DFT results

Within RPBE ΔSCF on r2SCAN+rVV10 geometries, a surface Al atom (bonded to 6 Ni and 4 Al, and to C of the adsorbate; level with the adsorbate-free surface's top heavy atom; one of 2 alike) beside intact adsorbed CF on bare NiAl(110) (coverage 1.08 per nm²) (remark: its lab check passed, but had no case like this; its calibration, in a metal, may not carry over; at best metastable, as a reacted form is lower) is found to have a core-level Al 2p3/2 binding energy (from the Fermi level, calibrated to one measured line) of 72.58 eV.

A surface Al atom (bonded to 3 O, and to O of the adsorbate; 0.3 Å above the adsorbate-free surface's top heavy atom) beside intact adsorbed Si(OEt)4 on pristine (0001) facet of α-phase Al2O3 (at a coverage of 0.73/nm²) was studied in r2SCAN ΔSCF on r2SCAN+rVV10 geometries (remark: its lab check passed, but had no case like this; its calibration, in a metal, may not carry over), where its core-level Al 2p3/2 binding energy (from the vacuum level of the adsorbate-free surface, calibrated to one measured line) equals 78.57 eV.

Within r2SCAN ΔSCF on r2SCAN+rVV10 geometries, a surface Al atom (bonded to 3 N, and to Cl of the adsorbate; level with the adsorbate-free surface's top heavy atom; Al-N 1.78 to 1.90 Å, Al-adsorbate Cl 2.35 Å; one of 2 alike) beside intact adsorbed ZrCl4 on pristine AlN (10-10) facet (at a coverage of 1.08/nm²) (remark: its lab check passed, but had no case like this; its calibration, in a metal, may not carry over) is found to have a core-level Al 2p3/2 binding energy (from the vacuum level of the adsorbate-free surface, calibrated to one measured line) of 78.07 eV.

A surface Al atom (bonded to 6 Ru and 3 Al, and to O of the adsorbate; level with the adsorbate-free surface's top heavy atom) beside reacted N2O (split into N2 (on Ru) and O (on Al and Ru)) on pristine RuAl (110) facet (at a coverage of 1.00/nm²) was studied in r2SCAN ΔSCF on r2SCAN+rVV10 geometries (remark: its lab check passed, but had no case like this; its calibration, in a metal, may not carry over; other products may be lower), where its core-level Al 2p3/2 binding energy (from the Fermi level, calibrated to one measured line) equals 72.06 eV.

Within RPBE ΔSCF on r2SCAN+rVV10 geometries, a surface Al atom (bonded to 5 Al, and to Cl and Mo of the adsorbate; 1.4 Å above the adsorbate-free surface's top heavy atom; one of 3 alike) beside the adsorbed product of the step MoCl4* → MoCl3* + Cl* (earlier: MoCl5 dissociates at its bond to Cl) on bare Al(111) (coverage 0.91 per nm²) (remark: its lab check passed, but had no case like this; the product may have lower forms) is found to have a core-level Al 2p3/2 binding energy (from the Fermi level, calibrated to one measured line) of 73.05 eV and a core-level Al 2p3/2 binding-energy shift (relative to the substrate's own line) of 0.41 eV.

An Al atom (bonded to 2 C and Cl, and to O of the surface) of intact adsorbed AlMe2Cl on Ru(0001) slab with an ordered (2×2) overlayer of O adatoms in threefold hcp positions (¼ monolayer) (at a coverage of 0.99/nm²) was studied in r2SCAN ΔSCF on r2SCAN+rVV10 geometries (remark: its lab check passed, but had no case like this; its calibration, in a metal, may not carry over), where its core-level Al 2p3/2 binding energy (from the Fermi level, calibrated to one measured line) equals 72.87 eV.